Calculated properties

According to r²SCAN+rVV10, the etch step (*Si)2(*SiH)SiH + H(g) → (*Si)(*SiH)SiH2 + *Si• (H• breaking the Si-Si back bond) on Si(100) 2×1 with both atoms of every dimer bearing one H (periodic surface cell, 1.18 nm² in area) has a length of the new Si-H bond in the product of 1.50 Å.